Calculated properties

LaO2 (space group C2/m, #12)
functional: HSE
computed minimum direct band gap: 5.717 eV

InAl2N3 (space group I-4m2, #119)
functional: ωB97X
computed minimum direct band gap: 8.088 eV